DFT (LDA) predicts that a (10-11)-oriented surface of Hf3N2 in R-3c (thickness t = 6.8 Å) has a work function Φ of 2.93 eV.
hybrid DFT (HSE06) gives a (001)-oriented surface of Ba2MoO4 in I4/mmm (thickness t = 20.2 Å) (remark: doubtful: the cell, or its vacuum, may be too small for this result) a work function Φ of 0.93 eV.
hybrid DFT (HSE06) gives the (10-11) surface of Au4In2Sb in R-3m (9.3 Å film) (remark: doubtful: the cells may differ in a second way, such as a distortion that only some of them made, so their differences needn't come from the stated change) a work function Φ of 4.55 eV.
DFT-PBEsol predicts that a (101)-oriented surface of Ti4CoPd in P4/mmm (thickness t = 11.4 Å) has a work function Φ of 3.35 eV.
DFT (LDA) predicts that a (001)-oriented surface of SrIrIn2 in Cmcm (thickness t = 16.1 Å) has a work function Φ of 3.75 eV.
SOGGA gives a (11-20)-oriented surface of Si4C3Sn in R3m (thickness t = 8.3 Å) a work function Φ of 4.75 eV.
r²SCAN+rVV10 gives a (11-20)-oriented surface of SrLaTeSe in R3m (thickness t = 11.0 Å) a work function Φ of 2.33 eV.
hybrid DFT (HSE06) predicts that a (001)-oriented surface of TaIrSi in Pnma (thickness t = 14.5 Å) has a work function Φ of 4.53 eV.
hybrid DFT (HSE06) predicts that a (11-20)-oriented surface of La2SbSe in R-3m (thickness t = 8.9 Å) has a work function Φ of 3.04 eV.
DFT-PBEsol predicts that a (010)-oriented surface of titanium aluminide in Pmma (thickness t = 17.4 Å) has a work function Φ of 4.03 eV.
DFT (LDA) gives the (010) surface of ZrIr6Al5 in Cmmm (12.5 Å film) a work function Φ of 5.07 eV.
hybrid DFT (HSE06) predicts that a (10-11)-oriented surface of Yb5Si3 in P6_3/mcm (thickness t = 9.5 Å) has a work function Φ of 2.68 eV.
r²SCAN+SOC gives the (001) surface of CsF2 in I4/mmm (10.7 Å film) a work function Φ of 7.15 eV.
hybrid DFT (HSE06) gives a (10-10) thin film of TiV2 (thickness ≈ 13 Å, Zn substituted for the outermost V) a work function Φ of 3.97 eV.
hybrid DFT (HSE06) gives the (110) surface of BaCa2Mg in P4mm (11.6 Å film) a work function Φ of 2.63 eV.
r²SCAN+D3(BJ)-ATM gives a (0001)-oriented surface of Pt3Pd in P6_3/mmc (thickness t = 9.3 Å) a work function Φ of 5.63 eV.